formula  system  method  remark  coverage-induced shift of the transition-state energy from its clean-surface value, both relative to the gas phase [eV]
the reaction SiH3CH3* → CH3* + SiH3* on Si-terminated IrSi(011) (axes b < a < c) precovered with 5.1 F per nm²  1.57 nm² cell  rev-vdW-DF2  this method missed its lab check on clean surfaces' barriers; the barrier may be too high, as the path starts above the reactants' lowest state; the surface itself rearranges; the layer rearranges into a higher form than its reference, and a lower one may exist; the clean surface's value is doubtful  1.18